Computed values

| Compound | Space group | Theory | Remark | Energy of mixing from Pb2SeTe and Sn2SeTe in the P4/mmm structure [meV/atom] |
|---|---|---|---|---|
| PbSnSeTe | I-4m2, No. 119 | SevenNet-l3i5 (machine-learned potential) | doubtful: the cell and its end members may not have kept one structure | 2.450 |